First-principles data

Compound, Symmetry, Theory, Remark, top zone-centre optical mode [cm⁻¹]
PbGe9, R3m, MACE-MPA-0 (machine-learned potential), without LO-TO splitting, 263